Calculated properties

Crystal; Space group; Method; Remark; ΔH_mix relative to InHOSe (P21/m) and InHOS (P21/m) [meV/atom]
In2H2O2SeS; Pm, monoclinic; LDA; doubtful: it includes the strain energy of another functional's geometry; 5.953